- FeSiB (Cmcm): r²SCAN, for the best-conducting or the mean polarisation (remark: above a zero of ε1 at 1.89 eV that is too damped to count) first plasmon energy E_p (best-conducting or mean polarisation) 21.80 eV
- YZr4N4 (I4/m): r²SCAN, for the best-conducting or the mean polarisation (remark: above a zero of ε1 at 3.19 eV that is too damped to count) first plasmon energy E_p (best-conducting or mean polarisation) 14.48 eV
- Mn4Al11 (P-1): r²SCAN, for the best-conducting or the mean polarisation (remark: above a zero of ε1 at 0.47 eV that is too damped to count) first plasmon energy E_p (best-conducting or mean polarisation) 17.83 eV
- Zr3Fe2Si3 (Cmcm): r²SCAN, for the best-conducting or the mean polarisation (remark: above a zero of ε1 at 0.22 eV that is too damped to count) first plasmon energy E_p (best-conducting or mean polarisation) 18.24 eV